{"formula": "MnSn", "sg": "#191", "xc": "r²SCAN", "largest spin moment within a sphere [μB]": 3.54}
{"formula": "Ca2Au5Ga2", "sg": "#123", "xc": "r²SCAN", "interband ε2 (3 eV)": 6.6, "interband ε2 (5 eV)": 4.5}
{"formula": "TlAsI4", "sg": "#15", "xc": "r2SCAN+rVV10", "formation energy [eV/atom]": -0.3}
{"formula": "RbVI3", "sg": "#185", "xc": "HSE", "computed least direct gap [eV]": 3.80, "computed band gap with spin-orbit coupling [eV]": 3.70}